Calculated properties

r2SCAN meta-GGA run on Sc4Mg3Fe [P4/mmm] finished: total magnetic moment per atom = 0.00 μB per atom